Calculated properties

formula	space group	system	functional	remark	result
O vacancy near the interface of orthorhombic HfO2(100) on amorphous SiO2	-	site bonded to 2 Hf and 1 Si, 0.3 Å on the orthorhombic HfO2 side of interface 1	DFT-HSE06	one site in one model	net spin polarization N↑ − N↓ in charge state +1 1 μB; nearest Hf–Hf spacing across the vacancy for q = +1 3.97 angstrom; maximum on-site spin moment from Hirshfeld partitioning, on Si, charge state +1 0.57 μB
a parallel bilayer of GaS midway between AbbA BccB and AbbA CaaC stacking	-	under a vertical pressure of 2 GPa, sites lettered from the bottom, anions in capitals	rev-vdW-DF2	not checked against measurements	energy/enthalpy difference from AbbA BccB stacking 28.63 meV per unit cell; van der Waals gap (distance between facing atomic planes) 2.961 angstrom
gaseous MoFCl4	-	name: tetrachlorofluoromolybdenum	binary-encounter-Bethe (BEB) theory on Hartree-Fock orbitals with an ωB97M-V threshold	not checked against measurements; its ionization threshold is unsure	ionization rate constant Kiz for Maxwellian electrons at Te = 2 eV 2e-16 m³/s; ionization rate constant Kiz for Maxwellian electrons at Te = 3 eV 2.1e-15 m³/s
O interstitial near the amorphous HfO2/amorphous InGaZn4O7 interface	-	0.1 Å into the amorphous InGaZn4O7 from interface 2, bonded to 2 O at charge +2, bonded to 1 Ga + 1 Hf + 1 Zn at charge -2, Fermi level at the VBM of amorphous InGaZn4O7, against O2 molecules	HISS	one site in one model; not converged with the cell's size; not checked against measurements	E_f (q = -2) 5.19 eV
clean GaAs(110) surface	-	etch step *AsH2 + *AsH → *As + AsH3(g) (AsH3 forming from AsH2 and a neighbouring AsH; once the site has reacted with 3 HBr), in-plane cell area of 1.35 nm²	HSE06-D3(BJ)//r²SCAN+rVV10	not checked against measurements; other bonds change too; the initial surface may have a lower form	reaction energy (to the separated products, at the best site found) 1.14 eV
a shorted capacitor of polar (Pca21) Hf0.5Zr0.5O2 (001) between RuAl(110) electrodes	-	8 cation planes thick, ordered alloy, CsCl-type RuAl strained to fit the film, abrupt single-domain model, polarization counted from cubic fluorite, with 1/2 N added for each outermost cation at its top interface, at the bottom electrode	RPBE on r²SCAN+rVV10 geometries	the same calculation in r2SCAN+rVV10 missed its lab check; includes any change in the interface's bonding	change in the interfacial barrier EC − EF on ferroelectric switching (P away from minus toward the electrode) -0.09 eV
bilayer of H-WSeTe (Se-W-Te from the bottom) in AbA AbA stacking	-	stacking notation starts at the bottom, capitals mark anions	rev-vdW-DF2	not checked against measurements; sensitive to the choice of valence shells	ΔE relative to AbA BcB stacking 85.13 meV per unit cell; van der Waals gap (distance between facing atomic planes) 3.948 angstrom
In-Ga-Zn oxide (amorphous, 1:2:1 metal atomic ratio)	-	Ga atom (bonded to 4 O at 1.82 to 1.88 Å) (the higher in coupling of 2 such), defect-free, melt-quenched sample 8	DFT-r2SCAN	such values missed their lab check; a learned potential made the glass	C_Q(⁷¹Ga) 20.6 MHz; asymmetry parameter η of the electric field gradient tensor 0.02
the first intermediate in the aqueous cleavage of the Si-N bond of SiCl(OH)2-NHSiH3 (a cluster model of nitride with leftover Cl) by two HF	-	3 further explicit waters, etchant at 1 mol/L, its parts already together, associative path; at this point: adduct	ωB97M-V/SMD//B3LYP-D4	-	Wiberg bond order (WBO) of the silicon–nitrogen bond to the leaving group 0.81; IAO charge on the central Si atom 1.78 e; partial charge on the leaving nitrogen from intrinsic atomic orbital analysis -1.18 e; Wiberg bond order of the new Si–F bond 0.47
AlAs	-	aluminum-on-arsenic antisite defect (Al_As), total magnetic moment 2 μB for q = +2 and 3 μB for q = +1	DFT-HSE06	one charge is never the lowest (negative U); such barriers missed their lab check, and real ones can be far lower	hole capture barrier Eb (classical, CCD, initial charge state q = +1) 0.10 eV
W	Im-3m, No. 229	periodically ordered alloy containing 1 Rh_W per 16 W lattice sites, uncharged W15Rh ordered cell, symmetry Pm-3m, pulled along [100] under uniaxial stress	DFT-r2SCAN	-	ε_trans (⊥ load, ⊥ [010]) at ε_axial = +1% -0.3 %; ε_trans (⊥ load, ⊥ [010]) at ε_axial = +2.5% -0.7 %; ε_trans (⊥ load, ⊥ [010]) at ε_axial = +5% -1.5 %; ε_trans (⊥ load, ⊥ [010]) at ε_axial = +7.5% -2.2 %; ε_trans (⊥ load, ⊥ [010]) at ε_axial = +10% -3.0 %; ε_trans (⊥ load, ⊥ [010]) at ε_axial = +12.5% -3.9 %
4H-SiC	P63mc, No. 186	complex formed by a beryllium-on-silicon substitution and a scandium-on-silicon substitution (Be_Si–Sc_Si), 4H polytype, charge 0, spin 1/2, on the quasi-cubic site of Si and the quasi-cubic site of Si, about C1 symmetry, nucleus: Sc with 5 C at 2.12 to 2.91 Å, part of the defect, 3.79 Å from the atom with the most spin	r²SCAN on HSE06 geometries	not checked against measurements; the sign means little, as η is near 1	e²qQ/h of ⁴⁵Sc -6.38 MHz
AlN	-	complex formed by a boron-on-aluminum substitution and a boron-on-aluminum substitution (B_Al–B_Al), charge +1, spin 1/2, about C1 symmetry, nucleus: Al with 4 N at 1.85 to 1.96 Å, 1.96 Å from the atom with the most spin	DFT-HSE06	the isotropic part lacks core polarization	isotropic ²⁷Al HFCC -23.9 MHz; ²⁷Al dipolar hyperfine coupling b (A∥ = a_iso + 2b) 1.01 MHz
pristine Rh(111) slab	-	band of the skeletal bend at CH bonded to two C and Rh (the 2nd highest in wavenumber of 3 such; 2 modes per cell) at the reacting site after the step RuCp2 → Ru(C5H5)* + C5H5*, simulation cell of 1.0 nm²	r²SCAN+rVV10	the product may have lower forms	participation of the named motion in the band 73 %
α-quartz SiO2	P3221, No. 154	complex formed by a magnesium-on-silicon substitution and an interstitial copper atom (Mg_Si–Cu_i), charge +2, spin 3/2, about C1 symmetry, nucleus: Mg with 4 O at 1.91 to 1.95 Å, part of the defect, 1.95 Å from the atom with the most spin	r²SCAN on HSE06 geometries	-	net spin within the atom's Voronoi cell -0.004 electrons
pristine (0001) facet of Co	-	ordered monolayer of the carboxylic acid C7HF5O2 (R-COOH → RCOO* + ½ H2, R = pentafluorophenyl)	BEEF-vdW on rev-vdW-DF2 geometries	not checked against measurements; a small difference, which magnifies errors	reaction energy per additional molecule as coverage goes from 2.72 to 3.17 nm⁻² (negative if favourable) -1.9 eV; reaction energy per additional molecule as coverage goes from 3.17 to 3.81 nm⁻² (negative if favourable) -1.5 eV
atomic H adsorbed on Si-terminated tetragonal WSi2(112) precovered with 9.6 Si per nm²	-	1.24 nm² cell	RPBE//rev-vdW-DF2	the same calculation in rev-vdW-DF2 missed its lab check on clean surfaces; the surface itself rearranges	formation energy with H2(g) as the reference state -0.40 eV; adsorption energy difference from the bare surface (positive if weaker) 0.12 eV
GaN	-	complex formed by an indium-on-gallium substitution and a gallium interstitial (In_Ga–Ga_i), minimum-energy configuration at every charge state	DD-r²SCAN	not checked against measurements	defect relaxation volume in charge state +1 at EF = E_VBM 26.2 Å^3; relaxation volume in charge state +1 with the Fermi level at the conduction band minimum 32.3 Å^3; biaxial strain coefficient of the formation energy ((001) plane, tensile strain positive) in charge state +1, Fermi energy at the valence-band maximum -320 meV/%; strain derivative of the defect formation energy for uniaxial stress along [100] (tensile strain positive), charge state +1, EF at the VBM, minimum over defect orientations -160 meV/%; maximum strain derivative of the defect formation energy over orientations, uniaxial tension along [100], charge state +1, Fermi level at the VBM -73 meV/%
a-Nb2O5	-	reaction Nb-O + CH3OH → Nb-OCH3 + H-O of one molecule with one Nb-O bond, at a typical 2.15 Å bond making Nb–O–Nb angles of 118° and 131°, target Nb bonded to 6 O, leaving O to 3 Nb	r²SCAN+rVV10	this method missed its lab check on reaction energies; a learned potential made the glass; other bonds change too; the search is unsure in glasses with a metal; the attacked bond doesn't fully break	Gibbs free energy of reaction at 25 °C with each gas at 1 bar 1.41 eV; Gibbs free energy of reaction at 400 °C with each gas at 1 bar 2.17 eV; Gibbs free energy of reaction at 900 °C with each gas at 1 bar 3.15 eV
In-Ga-Zn oxide (amorphous, 1:1:2 metal atomic ratio)	-	O atom (neighbours Zn at 1.87 Å (which has 3 O), Zn at 1.96 Å (4 O), Zn at 1.97 Å (5 O), In at 2.26 Å (5 O); 2.96 Å from the defect) at an O vacancy (charge +2; the missing O was bonded to 1 Ga and 2 Zn; nearest metals Zn at 2.4 Å, Zn at 2.5 Å, Ga at 3.0 Å, Zn at 3.1 Å and Ga at 3.3 Å), broadened by 1 eV, energy scale aligned to the experimental peak of ZnO	LAK with a full core hole on r²SCAN geometries	not checked against measurements; a learned potential made the glass	O K-edge XAS peak cross-section (1st of 3 peaks) 0.97 Mb; O K-edge XAS peak cross-section (peak 2 of 3) 0.48 Mb; peak absorption cross section σ_peak at the oxygen K edge (3rd peak out of 3) 0.57 Mb
polar tetragonal (P4mm) PbZr0.5Ti0.5O3(001) slab between the (001) faces of two short-circuited palladium electrodes	-	17 cation planes thick, ending in PbO, ordered alloy, fcc Pd strained to fit the film, single domain, at the interface that the polarization points toward	r²SCAN+rVV10	not checked against measurements; an interface reacted	areal number density of film Pb to electrode Pd contacts 25.2 per nm²; length of the shortest contact between lead in the film and palladium in the electrode 2.89 angstrom; ⟨d⟩ of Pb(film)–Pd(electrode) contacts 2.89 angstrom
ZrSi2	Cmcm	Cu migration by the vacancy mechanism, on Zr's site, paired with a vacancy of Zr, axes c < a < b	DFT-r2SCAN	not checked against measurements; activation energies built on it missed their lab check	migration energy along [100] 3.16 eV; upper limit of the migration energy within the (010) plane 3.46 eV; upper bound on the 3D migration barrier 5.37 eV; E_saddle,max (solute hops) − E_min (solute–vacancy pair) 3.16 eV
In-Ga-Zn oxide (amorphous, 3:2:1 metal atomic ratio)	-	O atom (bonded to 3 In; 2.94 Å from the defect) at an O vacancy (charge +2; the missing O was bonded to 4 In; nearest metals In at 2.4 Å, In at 2.4 Å, In at 2.6 Å, In at 2.7 Å and Ga at 3.3 Å)	DFT-r2SCAN	such values missed their lab check; a learned potential made the glass; includes a lasting rearrangement of the glass	electric quadrupole coupling constant C_Q of the O-17 nucleus 5.51 MHz; asymmetry parameter η of the electric field gradient tensor 0.13
amorphous Ga2O3	-	Ga atom (bonded to 4 O; 3.90 Å from the defect) at an O vacancy holding one H (charge +1; as H on metal; the missing O was bonded to 3 Ga; nearest metals Ga at 2.0 Å, Ga at 2.0 Å, Ga at 2.2 Å, Ga at 3.1 Å and Ga at 3.3 Å)	DFT-r2SCAN	such values missed their lab check; a learned potential made the glass	C_Q(⁷¹Ga) -19.8 MHz; asymmetry parameter η of the electric field gradient tensor 0.28